Calculated properties

compound & symmetry & theory & cell length a [Å] & lattice constant b [Å] & c-axis length [Å] & D$_{calc}$ [g/cc] & mean nearest-neighbor separation [Å] \\
\hline
triclinic MgMn$_2$NbO$_6$ (magnesium manganese niobium oxide) & P1, triclinic & HSE06 & 5.085 & 5.169 & 5.504 & 4.893 & 1.939 \\
orthorhombic ordered Mg$_{0.25}$Cd$_{0.25}$Zn$_{0.5}$O & Cmmm, orthorhombic & r²SCAN & 6.229 & 8.750 & 3.085 & 6.548 & 2.140 \\